Calculated properties

Ba-Cu-In compound Ba3CuIn [C2/m, no. 12], neutral V(Ba) center (4-fold site), 30 atoms per supercell by r²SCAN (remark: doubtful: a reported test of magnetic order or of stability may not show what is said of it) -> electronic DOS in a window of about ±0.4 eV centered on the Fermi energy 0.913 states/eV per atom